crystal & symmetry & case & theory & valence band maximum below the vacuum level [eV] \\
\hline
AgBiOTe(100) surface & P4/nmm, no. 129 & 8.1 Å thick layer & PBEsol & 4.03 \\